Simulation summary

DD-PBE0 on HSE06 geometries gives a F$_{\mathrm{O}}$-As$_{\mathrm{Si}}$ pair in alpha-quartz SiO$_2$ (charge -1, spin 1/2, about C1 symmetry, nucleus: O with 2 Si at 1.61 Å, 3.53 Å from the atom with the most spin) (remark: this charge is never the stable one) a ¹⁷O A$_{iso}$ of -4.45 MHz, a ¹⁷O anisotropic HFCC A$_{aniso}$ (A∥ = A$_{iso}$ + 2A_aniso) of -1.13 MHz, an oxygen-17 quadrupole coupling constant (QCC) of -5.66 MHz and a Voronoi spin population of the atom of 0.015 electrons. DD-PBE0 on HSE06 geometries gives a vacancy of Si in HfSiO4 (space group I41/amd) (charge -3, spin 1/2, about Cs symmetry, nucleus: O with 1 Si at 1.62 Å and 2 Hf at 2.26 Å, 2.22 Å from the atom with the most spin) (remark: this charge is never the stable one) a ¹⁷O A$_{iso}$ of -80.6 MHz, a ¹⁷O anisotropic HFCC A$_{aniso}$ (A∥ = A$_{iso}$ + 2A_aniso) of -13.0 MHz, an oxygen-17 quadrupole coupling constant (QCC) of -3.86 MHz and a Voronoi spin population of the atom of 0.078 electrons. PBEsol on HSE06 geometries gives a vacancy of Hf in monoclinic HfO2 (space group P21/c) (charge +1, spin 1/2, about C1 symmetry, nucleus: O with 3 Hf at 2.10 to 2.22 Å and 1 O at 2.19 Å, with the most spin) (remark: a lower, rearranged state exists; the state is in doubt) a ¹⁷O A$_{iso}$ of -19.5 MHz, a ¹⁷O anisotropic HFCC A$_{aniso}$ (A∥ = A$_{iso}$ + 2A_aniso) of -80.5 MHz, an oxygen-17 quadrupole coupling constant (QCC) of -7.51 MHz and a Voronoi spin population of the atom of 0.522 electrons. PBEsol on HSE06 geometries gives the C$_{\mathrm{O}}$ defect in sapphire (Al$_2$O$_3$) (charge 0, spin 1, about C2 symmetry, nucleus: O with 4 Al at 1.85 to 2.06 Å, 2.6 Å from the atom with the most spin, mean of 2 alike) a ¹⁷O A$_{iso}$ of -13.2 MHz, a ¹⁷O anisotropic HFCC A$_{aniso}$ (A∥ = A$_{iso}$ + 2A_aniso) of -5.04 MHz, an oxygen-17 quadrupole coupling constant (QCC) of 2.26 MHz and a Voronoi spin population of the atom of 0.062 electrons. hybrid DFT (HSE06) predicts that As on O's site in monoclinic ZrO2 (space group P21/c) (charge 0, spin 1/2, on the O site with 3 Zr at a mean 2.09 Å, about C1 symmetry, nucleus: O with 4 Zr at 2.14 to 2.36 Å, 3.02 Å from the atom with the most spin) (remark: this charge is never the stable one) has a ¹⁷O A$_{iso}$ of -14.8 MHz, a ¹⁷O anisotropic HFCC A$_{aniso}$ (A∥ = A$_{iso}$ + 2A_aniso) of -3.20 MHz, an oxygen-17 quadrupole coupling constant (QCC) of -0.95 MHz, an EFG asymmetry (V$_{xx}$ − V$_{yy}$)/V$_{zz}$ of 0.60, a Voronoi spin population of the atom of 0.026 electrons and a net s-electron spin within the atom's projector augmented-wave sphere of 0.002 electrons. PBEsol on HSE06 geometries predicts that the V$_{\mathrm{Ga}}$ defect in β-Ga$_2$O$_3$ (space group C2/m, #12) (charge 0, spin 1/2, on the Ga site with 4 O at a mean 1.84 Å, about C1 symmetry, nucleus: O with 1 O at 1.31 Å and 1 Ga at 1.99 Å, 1.31 Å from the atom with the most spin) (remark: this charge is never the stable one) has a ¹⁷O A$_{iso}$ of -18.5 MHz, a ¹⁷O anisotropic HFCC A$_{aniso}$ (A∥ = A$_{iso}$ + 2A_aniso) of -64.4 MHz, an oxygen-17 quadrupole coupling constant (QCC) of -12.8 MHz and a Voronoi spin population of the atom of 0.377 electrons. PBEsol on HSE06 geometries gives the Ga$_{\mathrm{Hf}}$ defect in ordered Hf$_{0.5}$Zr$_{0.5}$O$_2$ (space group Pc, #7) (polar orthorhombic phase, Hf and Zr in alternate (001) planes, charge -2, spin 1/2, about C1 symmetry, nucleus: O with 1 Hf at 2.01 Å, 1 Zr at 2.10 Å and 1 Ga at 2.12 Å, 2.12 Å from the atom with the most spin) (remark: this charge is never the stable one) a ¹⁷O A$_{iso}$ of -46.9 MHz, a ¹⁷O anisotropic HFCC A$_{aniso}$ (A∥ = A$_{iso}$ + 2A_aniso) of -5.58 MHz, an oxygen-17 quadrupole coupling constant (QCC) of 1.88 MHz and a Voronoi spin population of the atom of 0.047 electrons. DD-PBE0 on HSE06 geometries predicts that a V$_{\mathrm{Ga}}$-Si$_{\mathrm{Ga}}$ pair in Ga1 In1 O4 Zn1 (space group P2/m, #10) (Ga and Zn ordered in rows, charge -1, spin 1/2, about C1 symmetry, nucleus: O with 2 Ga at 1.89 to 2.20 Å and 2 Zn at 1.98 to 1.99 Å, 2.55 Å from the atom with the most spin) (remark: this charge is never the stable one) has a ¹⁷O A$_{iso}$ of -25.3 MHz, a ¹⁷O anisotropic HFCC A$_{aniso}$ (A∥ = A$_{iso}$ + 2A_aniso) of -15.3 MHz and a Voronoi spin population of the atom of 0.087 electrons. hybrid DFT (HSE06) gives the V$_{\mathrm{Zn}}$ defect in wurtzite ZnO (charge 0, spin 1, about Cs symmetry, nucleus: O with 3 Zn at 1.89 to 1.90 Å, 3.52 Å from the atom with the most spin) a ¹⁷O A$_{iso}$ of -2.67 MHz, a ¹⁷O anisotropic HFCC A$_{aniso}$ (A∥ = A$_{iso}$ + 2A_aniso) of -2.56 MHz, an oxygen-17 quadrupole coupling constant (QCC) of 3.38 MHz, an EFG asymmetry (V$_{xx}$ − V$_{yy}$)/V$_{zz}$ of 0.07, a Voronoi spin population of the atom of 0.035 electrons and a net s-electron spin within the atom's projector augmented-wave sphere of 0.001 electrons. PBEsol on HSE06 geometries predicts that a H$_{\mathrm{i}}$-V$_{\mathrm{O}}$ pair in hexagonal La$_2$O$_3$ (charge -2, spin 3/2, on the O site with 4 La at a mean 2.39 Å, about C3v symmetry, nucleus: O with 4 La at 2.33 to 2.43 Å, 4.65 Å from the atom with the most spin, mean of 6 alike) (remark: the ground state is unsure) has a ¹⁷O A$_{iso}$ of -0.34 MHz, a ¹⁷O anisotropic HFCC A$_{aniso}$ (A∥ = A$_{iso}$ + 2A_aniso) of -0.46 MHz, an oxygen-17 quadrupole coupling constant (QCC) of 0.57 MHz and a Voronoi spin population of the atom of 0.039 electrons. hybrid DFT (HSE06) gives a V$_{\mathrm{Si}}$-O$_{\mathrm{C}}$ pair in 3C-SiC (space group F-43m, #216) (3C polytype, charge 0, spin 1, about C3v symmetry, nucleus: O with 3 Si at 1.83 Å, part of the defect, 3.46 Å from the atom with the most spin) a ¹⁷O A$_{iso}$ of 4.53 MHz, a ¹⁷O anisotropic HFCC A$_{aniso}$ (A∥ = A$_{iso}$ + 2A_aniso) of 0.07 MHz, an oxygen-17 quadrupole coupling constant (QCC) of 7.14 MHz, an EFG asymmetry (V$_{xx}$ − V$_{yy}$)/V$_{zz}$ of 0.00, a Voronoi spin population of the atom of 0.001 electrons and a net s-electron spin within the atom's projector augmented-wave sphere of -0.001 electrons.